* Ag3CuNb8 (space group I4mm, tetragonal): PET-OMAD-S (machine-learned potential) shear modulus (Hill average) 37.20 GPa, Young's modulus (Hill average) 103.2 GPa, highest zone-centre vibration of the computed cell 217.0 cm⁻¹, energy of mixing from Nb2Cu and Nb2Ag in the P4/nmm structure 11.98 meV/atom, Poisson's ratio (Hill average) 0.387, longitudinal speed of sound in a polycrystal 4.672 km/s
* Al2AgAu2Sr (space group C2/m, monoclinic): PET-OMat-S (machine-learned potential) volume 21.6 Å³ per atom
* wurtzite BeO (space group P63mc, hexagonal): DFT-PBEsol elastic constant C44 136.9 GPa, Poisson's ratio (Hill average) 0.213, longitudinal speed of sound in a polycrystal 11.84 km/s, transverse speed of sound in a polycrystal 7.149 km/s, elastic Debye temperature 1237 K; vs experiment: C44 = 152 GPa (wurtzite (bromellite), measured values adjusted to 0 K), Poisson's ratio = 0.26 (ceramic, 99.5% BeO), longitudinal speed of sound = 11.5 km/s (ceramic, Thermalox grade, sample density 2.84 g/cm3), transverse speed of sound = 7.411 km/s (wurtzite, 298 K, Hill average from single-crystal constants, ultrasonic pulse), Debye temperature = 1200 K (calorimetric, from low-temperature specific heat)
* SnSrO3 (space group Cmcm, orthorhombic): PET-OMAD-S (machine-learned potential) (remark: without LO-TO splitting) highest zone-center phonon 642 cm⁻¹
* NiTiZr2Si4 (space group Pm, monoclinic): DFT (LDA) density of states within about 0.2 eV of the Fermi level 0.488 states/eV per atom
* ReIr3 (space group P63/mmc): optB86b-vdW calculated band gap 0.00 eV
* InSc2Hf6 (space group Immm, orthorhombic): rev-vdW-DF2 (remark: doubtful: it includes the strain energy of another functional's geometry) formation energy -0.10 eV per atom
* V3SnC2Ge2 (space group Pmm2, orthorhombic): PBEsol+SOC magnetic moment 0.15 μB per atom
* Ag4Nb (space group I4/m, tetragonal): MACE-MPA-0 (machine-learned potential) formation energy 0.28 eV per atom
* Sr2CN2ClBr (space group Cm, monoclinic): DFT (r2SCAN) calculated smallest direct gap 5.060 eV
* HfZrSe2Te2 (space group P-3m1): HSE06+D3(BJ) (remark: without LO-TO splitting) highest zone-center phonon 250 cm⁻¹
* AlPt3 (space group Pm-3m, cubic), -2.4% equibiaxial strain in (001): hybrid DFT (HSE06) density of states within about 0.2 eV of the Fermi level 0.540 states/eV per atom, mean Fermi velocity 4.596 10⁵ m/s, mean in-plane stress, positive in tension -9.983 GPa